Calculated properties

binary-encounter-Bethe (BEB) theory on G0W0 levels//ωB97X-D3(BJ) predicts that gaseous Zn(OtBu)2 (name: bis(tert-butoxo)zinc) (remark: not checked against measurements) has an incident electron energy at maximum ionization cross section of 81 eV.
G0W0@ωB97X-D3(BJ)//ωB97X-D3(BJ) gives gaseous MoCl5(py) (name: pentachloro(pyridine)molybdenum) (remark: not checked against measurements) an ionisation energy of occupied level 25, counted from the highest, degenerate levels grouped of 18.8 eV, an ionisation energy of occupied level 26, counted from the highest, degenerate levels grouped of 21.6 eV, an ionisation energy of occupied level 27, counted from the highest, degenerate levels grouped of 24.0 eV, an ionisation energy of occupied level 28, counted from the highest, degenerate levels grouped of 24.5 eV, an ionisation energy of occupied level 29, counted from the highest, degenerate levels grouped of 24.8 eV and an ionisation energy of occupied level 30, counted from the highest, degenerate levels grouped of 24.9 eV.